Simulation summary

| Formula | Symmetry | System | Theory | Remark | Surface energy [J/m²] |
|---|---|---|---|---|---|
| Pd1 Sr2 | Pnma | (001) face, 14.5-Å-thick slab | r2SCAN+SOC | doubtful: it includes the strain energy of another functional's geometry | 0.4 |
| Cs2 F6 Pt1 | Fm-3m | (110) face, 9.5-Å-thick slab | vdW-DF-C09 | doubtful: it includes the strain energy of another functional's geometry | 0.3 |
| L12 TiIr3 | Pm-3m | (311) surface, 3.5 Å film | vdW-DF-C09 | doubtful: it includes the strain energy of another functional's geometry | 3.8 |
| Al1 Ca1 Ga2 Mg1 | I-4m2 | (100) face, 4.2-Å-thick slab | DFT (PBEsol) | - | 1.0 |
| Cu1 Ga1 Zr1 | Pnma | (100) face, 6.5-Å-thick slab | PET-OMat-S (machine-learned potential) | - | 1.8 |
| C1 Cr1 Mo1 N1 | P3m1 | (11-20) face, 4.2-Å-thick slab | MACE-MPA-0 (machine-learned potential) | - | 2.2 |
| Al5 Nb1 Ni4 | P4/mmm | (101) face, 8.4-Å-thick slab | HSE06 hybrid DFT | doubtful: it includes the strain energy of another functional's geometry | 2.4 |
| Ga6 N1 Zr10 | P-31m | (11-20) face, 8.1-Å-thick slab | HSE06 hybrid DFT | doubtful: it includes the strain energy of another functional's geometry | 2.0 |